Calculated properties

SCAN gives a strontium atom occupying a sodium lattice site (Sr_Na) (11-fold site) in Na3As-type Na3Sb (substitution level 1/18) (remark: doubtful: it includes the strain energy of another functional's geometry) a substitution energy E_sub of 0.2 eV.
r2SCAN+D3(BJ)-ATM predicts that a silicon atom occupying a boron lattice site (Si_B) in zinc-blende BSb (substitution level 1/16) has a substitution energy E_sub of 1.4 eV.
PET-OMat-S (machine-learned potential) gives a bromine atom occupying a sulfur lattice site (Br_S) (next to 1 Zr) in O4Pb2S2TiZr (I4mm, #107) (substitution level 1/6) a substitution energy E_sub of 0.4 eV.
r2SCAN predicts that a niobium atom occupying a zirconium lattice site (Nb_Zr) in C15 Zn2Zr (Fd-3m, #227) (substitution level 1/8) has a substitution energy E_sub of 0.5 eV.